Calculated properties

formula, case, method, remark, IIR per cell (E ⊥ surface) [km/mol]
(101)-oriented alpha-cristobalite SiO2 with 4.9 Q3 Si-OH surface sites per nm², "band of the Si-O stretch of O bonded to Hf and Si (mixed with the Hf-O stretch of O bonded to Hf and Si; one mode per cell) at the reacting site after the step O-Hf(C5H5)(NMe2)(OH)* + H2O → O-Hf(C5H5)(OH)2* + HNMe2 (earlier: HfCp(NMe2)3 binds at O-H and loses NMe2 as HNMe2, then H2O replaces the grafted group's NMe2 with OH, releasing HNMe2), computational cell 1.6 nm² in area", rev-vdW-DF2, not checked against measurements; the product may have lower forms, 300